r2SCAN run on Ge vacancy with added H near the interface of pseudomorphic Si0.5Ge0.5 on Si(001), 3.5 Å deep in Si₀.₅Ge₀.₅, measured from interface 1 (remark: one site in one model; not checked against measurements) finished: passivation reaction energy relative to H₂ molecules, with the Fermi level at Si₀.₅Ge₀.₅ midgap (negative if exothermic) = -0.48 eV
r2SCAN run on N dangling bond (backed by two Si) with added H near the interface of SiO2 on Si3N4 (model 2), depth in a-Si₃N₄ = 1.6 Å, relative to interface 2 (remark: one site in one model; a lower structure may be missing; not checked against measurements) finished: defect passivation energy, H₂ molecule reference, mid-gap Fermi level of amorphous Si₃N₄ (negative = energy released) = -1.24 eV